Calculated properties

Compound & Theory & Remark & Forward barrier Ea,fwd, referenced to the adsorbed reactant [eV] \\
\hline
cyclo[C(CH₃)(O)CHCHCHCH]_ad → CH₃C(O)CHCHCHCH_ad on the (111) surface of Ir & RPBE//rev-vdW-DF2 & - & 0.75 \\
Rh(211): cyclo[CH(O)CHCHCHCH]* → cyclo[CCH(O)CHCHCH]* + H* & optB88-vdW//rev-vdW-DF2 & the same calculation in rev-vdW-DF2 missed its lab check & 0.79 \\